Computed values

Compound	System	Method	Remark	Barrier to diffuse 10 Å from its lowest-energy site [eV]
one Sb interstitial in phosphorus-doped silica glass with one P per eight Si	charge 0, mean over cells	HSE06 on r2SCAN geometries	not checked against measurements; the glass is a bond-switching model; a lower path may be missing	2.04
added Mg atom in a-Ta₃N₅	charge +2, mean over cells	DD-PBE0 on r2SCAN geometries	not checked against measurements; a learned potential made the glass	3.18
added Zr atom in a-Si₃N₄	charge 0, mean over cells	PBEsol on r2SCAN geometries	not checked against measurements; a learned potential made the glass; the guest binds to a flaw of the glass in some cells; a lower path may be missing	4.87
an extra Mg atom in amorphous SrTiO3	charge +2, mean over cells	r2SCAN+rVV10 on r2SCAN geometries	not checked against measurements; a learned potential made the glass	2.13
added Rh atom in a-As₂Se₃	charge +1, mean over cells	HSE06 on r2SCAN geometries	the same calculation in r2SCAN missed its lab check; a learned potential made the glass; the guest binds to a flaw of the glass in some cells; a lower path may be missing	1.91
an extra Ni atom in amorphous silicon oxycarbide with 9% C and no H	charge 0, mean over cells	r2SCAN+rVV10 on r2SCAN geometries	not checked against measurements; the glass is a bond-switching model	2.20
added Ca atom in a-Al₃O₃N	charge +2, mean over cells	r2SCAN+rVV10 on r2SCAN geometries	not checked against measurements; a learned potential made the glass; the glass settles at the lowest site, which raises the barrier	3.04
added Ru atom in a-Sc₂O₃	charge 0, mean over cells	HSE06 on r2SCAN geometries	not checked against measurements; a learned potential made the glass	2.35
added Sr atom in a-La₂O₃	charge +2, mean over cells	DD-PBE0 on r2SCAN geometries	not checked against measurements; a learned potential made the glass; a saddle is unconfirmed; the glass settles at the lowest site, which raises the barrier	6.69
an extra Ir atom in amorphous TiO2	charge +1, mean over cells	DFT-r2SCAN	not checked against measurements; a learned potential made the glass	2.51
added Mn atom in a-HfO₂	charge +2, mean over cells	r2SCAN+rVV10 on r2SCAN geometries	not checked against measurements; a learned potential made the glass	3.02
single Ir atom inserted into an amorphous SiCN:H network with 21 at.% H	charge 0, mean over cells	HSE06 on r2SCAN geometries	not checked against measurements; the glass is a bond-switching model; charge or spin leaves the guest in some cells; the guest binds to a flaw of the glass in some cells; the glass settles at the lowest site, which raises the barrier; a lower path may be missing	5.15
added Ir atom in a-Al₂SiO₅	charge 0, mean over cells	PBEsol on r2SCAN geometries	not checked against measurements; a learned potential made the glass	2.10
added Ti atom in a-Si₄O₅N₂	charge 0, mean over cells	PBEsol on r2SCAN geometries	not checked against measurements; a learned potential made the glass; an electronic state is unsure	2.85
one Ta interstitial in carbon-doped oxide (SiCOH) with one in four bridges being CH₂	charge 0, mean over cells	DFT-r2SCAN	not checked against measurements; the glass is a bond-switching model; a lower path may be missing	3.45
extra Sc atom in porous organosilicate glass (SiCOH) with two methyl groups to three Si	charge +1, mean over cells	PBEsol on r2SCAN geometries	not checked against measurements; the glass is a bond-switching model; a lower path may be missing; a saddle is unconfirmed	2.90